{"compound": "rock salt VO", "method": "RPBE", "spin moment of V [μB]": 1.85}
{"compound": "A15 V3Si", "space_group": "Pm-3n, No. 223", "method": "vdW-DF2", "spin moment of V [μB]": 0.00}
{"compound": "C15 V2Zr", "space_group": "Fd-3m, No. 227", "method": "DFT (PBEsol)", "spin moment of V [μB]": 0.00}
{"compound": "V6BaO11", "space_group": "P63/mmc, No. 194", "method": "r²SCANh", "spin moment of V [μB]": 1.48}
{"compound": "MoPt2-type VPt2", "space_group": "Immm", "method": "optB86b-vdW", "spin moment of V [μB]": 0.00}
{"compound": "VOCl", "space_group": "Pmmn", "method": "r²SCAN+U+rVV10", "spin moment of V [μB]": 1.51, "experiment": "ordered moment = 1.48 μB (orthorhombic, for V, 4 K)"}
{"compound": "1T-VSe2", "space_group": "P-3m1, No. 164", "method": "DFT-LDA", "spin moment of V [μB]": 0.00}